Calculated properties

Task: estimate the RPBE result for ordered Cr-for-W substitution (1 per 16 W sites) in tungsten in Im-3m (W₁₅Cr cell in Pm-3m, no net charge, uniaxial-stress tension in [100], other stress components zero).
Answer: σ_true at 1% tensile strain 3.72 GPa, σ_true at 2.5% tensile strain 8.86 GPa, σ_true at 5% tensile strain 16.3 GPa, σ_true at 7.5% tensile strain 22.2 GPa, σ_true at 10% tensile strain 25.7 GPa and σ_true at 12.5% tensile strain 26.7 GPa

Q: What does TASK give for interstitial O near the a-ZrO₂/a-Al₂O₃ interface (2.7 Å from interface 1 in a-ZrO₂, coordinated by 1 Al and 1 O in the +2 charge state and by 3 Al in the -2 charge state) (remark: one site in one model; a metastable level in HSE06; the glass itself may hold the carrier; includes a wider rearrangement of the stack; the defect moves or rebonds away from this site; not converged with the cell's size; its depth differs with its charge; the same calculation in HSE06 missed its lab check)?
A: The thermodynamic charge-state transition energy (0/-1) measured from the valence band top of amorphous ZrO₂ is 0.82 eV.

Q: What does r2SCAN meta-GGA give for Pt on Si's site next to interstitial C in diamond cubic Si in Fd-3m (net spin 1 μB at charge +1 and 0 μB at charge 0, in a metastable form at charge +1) (remark: the same atoms are lower as another defect; the spin is unsure; such barriers missed their lab check, and real ones can be far lower)?
A: The Marcus electron-capture barrier, q = +1 is 1.80 eV, the ΔE_b for hole capture, q = 0 (classical, from potential energy curves along the configuration coordinate) is 0.01 eV and the activation barrier for capture of a hole at charge 0, Marcus model is 0.01 eV.

Task: estimate the r2SCAN on r2SCAN+rVV10 geometries result for a free-standing (001) film of 6 cation layers cut from polar orthorhombic (Pca21) HfO2 (polar axis c, 1×2 cell, with 2 × (OH⁻ added on the positive face and H⁺ added on the negative face), doped with 1 Ca for Hf and 1 O vacancy per 52 Å² cell, dopants in the outermost cation layer at the polarization's negative face) (remark: not checked against measurements; sensitive to the arrangement of H).
Answer: change in vacuum-level offset upon doping (positive-polarization face minus negative-polarization face) -0.95 eV

Task: estimate the HSE06 on r2SCAN geometries result for a Ga atom (bonded to 4 O at 1.80 to 1.92 Å) (the higher in coupling of 2 such) in amorphous In-Ga-Zn-O (In:Ga:Zn = 1:2:1) (sample 5, generated by quenching, no defect introduced) (remark: such values missed their lab check; a learned potential made the glass).
Answer: C_Q(⁷¹Ga) 23.1 MHz

Q: What does DD-PBE0 on HSE06 geometries give for a tungsten-for-zirconium substitution (W_{Zr}) in monoclinic zirconium oxide in P2₁/c (charge -1, spin 3/2, about C1 symmetry, nucleus: Zr with 7 O at 2.05 to 2.27 Å, 3.18 Å from the atom with the most spin)?
A: The net unpaired spin inside the atomic Voronoi polyhedron is 0.009 electrons.

Q: What does HSE06 on r2SCAN geometries give for an O atom (bonded to 4 In; 3.05 Å from the defect) at an O vacancy (charge +2; the missing O was bonded to 2 In and 1 Ga; nearest metals Ga at 2.0 Å, In at 2.3 Å, In at 2.6 Å, Ga at 2.9 Å and Ga at 3.7 Å) in amorphous InGaO_x (In/Ga = 2/1) (remark: such values missed their lab check; a learned potential made the glass)?
A: The nuclear quadrupole coupling constant C_Q of ¹⁷O is 2.08 MHz.

Task: estimate the r2SCAN+rVV10 result for a neutral Mg atom on In's site in clean (110) surface of InSb (slab model with a 1.80 nm² lateral cell).
Answer: net atomic charge of Mg from Bader analysis, top layer 1.48 e, Bader atomic charge of Mg in layer 2 1.53 e, q_Bader(Mg), third atomic layer 1.54 e, net Bader charge of the magnesium atom in the fourth atomic layer 1.54 e and Bader charge of Mg in the sixth atomic layer 1.54 e

Q: What does rev-vdW-DF2 give for Al(CH3)3 adsorbed on Al-terminated Al3Ta(110) precovered with 8.6 C per nm² (1.4 nm² cell) (remark: the surface itself rearranges; the layer rearranges into a lower form than its reference; an adsorbed state may be short-lived; it may split as it lands; the layer has a lower arrangement that the search missed; may include a further rebuilding of the surface)?
A: The ΔΦ (after minus before adsorption) is -0.01 eV and the upper end of the adsorbate's harmonic vibrational spectrum is 3007 cm-1.

Q: What does r2SCAN with HSE06 band edges give for a gold-for-indium substitution (Au_{In}) in ordered In₀.₁₂₅Al₀.₈₇₅N in Cm (ordered alloy)?
A: The lowest stable charge state q is -2 e.

Task: estimate the HISS result for the hydrogen-scandium pair (Hᵢ–Sc_{Hf}) in ordered Hf₀.₅Zr₀.₅O₂ in Pc (N↑ − N↓ equivalent to 0 μB at q = 0 and 1 μB at q = -1) (remark: one charge is never the lowest (negative U); the host also self-traps holes; such values missed their lab check).
Answer: vertical emission energy for radiative hole capture at charge state -1 5.01 eV

Q: What does transition-state theory on r2SCAN+rVV10 give for the reaction NH2* + H2O → OH* + NH3 (surface group's replacement) on amorphous Si2N2O with 1.7 NH2, 3.4 OH and 3.4 NH per nm² (simulation box cross-sectional area: 1.18 nm2) (remark: not checked against measurements; its edge-sharing tetrahedra may be unusually reactive; one patch of a glass that a learned potential made)?
A: The log10 surface reaction rate constant (s⁻¹, from the adsorbed state, 400 °C) is 4.1.

Q: What does PBE0-D3(BJ)/SMD//B3LYP-D4 give for the aqueous cleavage of the Si-H bond of SiH-H on an edge of a ten-atom cage cut from silicon and capped with H, as on a (100) face (a cluster model of silicon) by OH⁻ with N(CH3)4⁺ (associative route in 1 M pre-associated etchant with 3 extra explicit solvent waters) (remark: this method missed its lab check; the change with temperature is unreliable; B3LYP-D4 and ωB97M-V disagree, so the saddle may be misplaced)?
A: The log10(k_Eyring/s⁻¹) per bond at 80 °C with 1 mol/L pre-associated etchant is 3.3.

Q: What does r2SCAN+rVV10 on rev-vdW-DF2 geometries give for an ordered monolayer of the alcohol C18H38O (R-OH → RO* + ½ H2, R = octadecyl) on bare (110)-oriented NiAl surface (3.46 molecules per square nanometre, with 2 in the computational cell) (remark: this kind of calculation missed its lab check; such changes were mostly too negative)?
A: The work function change upon coating is -1.87 eV.

Task: estimate the rev-vdW-DF2 result for the reaction SiH3Cl* → SiH2Cl* + H* on Sc/Si-terminated ScSi(010) (axes c < a < b) (remark: this method missed its lab check; a lower path, on which other bonds change too, may exist; it probably has a faster way to split; only an estimate, as no saddle converged).
Answer: E_a from the adsorbed reactant 0.39 eV and TS energy vs. gas-phase reactant -0.85 eV

Q: What does r2SCAN-D4//ωB97X-D3(BJ) give for the gas-phase protolysis Ta((CH3)3CN)(N(CH3)2)3 + N2H4 → Ta((CH3)3CN)(N(CH3)2)2(NH2NH) + HN(CH3)2 (remark: the same calculation in ωB97M-V missed its lab check on transition metals' reaction enthalpies)?
A: The molar reaction enthalpy Δ_rH at T = 298 K is -24.1 kJ mol⁻¹.

Task: estimate the HISS + transition-state theory with a kT/h prefactor result for an N vacancy near the interface of SiO₂ on the polar faces of Al₀.₂₅Ga₀.₇₅N (3.9 Å into the Al0.25Ga0.75N from interface 1, the metal face, (0001), of Al0.25Ga0.75N against SiO2, total charge +2, reaction: H in the N vacancy → the vacancy + H on a nearby anion) (remark: one path at one site in one model; not checked against measurements).
Answer: log10(k_forward [s⁻¹]), ZPE included, at 125 °C -17.2 and log10(k_forward [s⁻¹]), ZPE included, at 400 °C -4.7

Q: What does r2SCAN+rVV10 with HSE06 band edges give for a phosphorus-for-aluminum substitution (P_{Al}) in ordered Ga₀.₅Al₀.₅Sb in P-4m2 (ordered alloy)?
A: The ZPL for capture of a valence-band hole (initial charge state 0) is 0.72 eV, the Franck–Condon shift for hole capture at charge 0 is 0.08 eV and the emission FWHM at 300 K for hole capture in charge state 0 is 0.15 eV.

Q: What does RPBE on r2SCAN geometries give for Os migration by the vacancy mechanism in ZrSi2 in Cmcm (on Zr's site, paired with a vacancy of Zr, axes c < a < b) (remark: not checked against measurements; an upper bound; activation energies built on it missed their lab check)?
A: The migration barrier within the (010) plane is 3.40 eV and the energy of the highest solute–vacancy exchange transition state above the lowest-energy solute–vacancy pair is 2.10 eV.

Q: What does HSE06 hybrid DFT give for an O vacancy with extra NH, near the a-HfO₂/a-SiO₂ interface (d_int = 0.3 Å (in a-HfO₂, from interface #1)) (remark: one site in one model)?
A: The total spin magnetic moment (q = +2) is 0.00 Bohr magnetons.

Task: estimate the ωB97M-V//ωB97X-D3(BJ) result for gaseous AsMe(NEtMe) (name: (ethylmethylamido)(methyl)arsenic) (remark: not checked against measurements).
Answer: electron affinity E(optimized neutral) − E(optimized anion) 0.70 eV

Task: estimate the PBEsol ΔSCF on r2SCAN+rVV10 geometries result for a C atom (in C3H7O; bonded to H, O and 2 C) of reacted iPrOH (split into C3H7O (on Ta) and H (on Ta)) on bare θ-TaN(0001), ending in Ta (coverage 1.12 per nm²) (remark: not checked against measurements; the surface is metastable, as it has a lower form; other products may be lower).
Answer: core-level C 1s binding-energy shift (relative to C bonded to H, O and 2 C in gaseous iPrOH, after adding the adsorbate-free surface's work function) -0.60 eV

Task: estimate the LDA on r2SCAN+rVV10 geometries result for a wurtzite AlN(0001) capacitor with short-circuited Pt(111) electrodes (8 cation planes thick, fcc Pt strained to fit the film, abrupt single-domain model, with 1/3 N removed and 1/3 O added for each outermost cation at its top interface, polarized toward the top interface) (remark: the same calculation in HSE06 missed its lab check; an electrode reconstructed).
Answer: Schottky barrier for electrons Φ_Bn (P away from the contact) 3.08 eV, conduction-band offset from the electrode Fermi level (P toward the interface) 2.31 eV, hole SBH at the interface on the tail side of the polarization vector 1.21 eV and depth of the valence-band maximum below the electrode Fermi level (P toward the interface) 1.98 eV

Q: What does rev-vdW-DF2 give for an ordered monolayer of C6H6O (R-OH → RO* + ½ H2, R = phenyl) on bare Ta(110) surface (4.35 molecules per square nanometre, with 2 in the computational cell) (remark: this kind of calculation missed its lab check; such changes were mostly too negative; a ring has leant over, and binds through its carbons)?
A: The work function change upon coating is -1.90 eV.